First-principles data

| Crystal | Space group | Theory | Remark | Result |
|---|---|---|---|---|
| monoclinic Rb2Si3Te5 | C2/m, No. 12 | DFT (PBEsol) | - | atomic volume 33.8 Å3/atom |
| RnF3 | P21/c | vdW-DF-cx | doubtful: it includes the strain energy of another functional's geometry | formation energy from the elements -0.98 eV atom⁻¹ |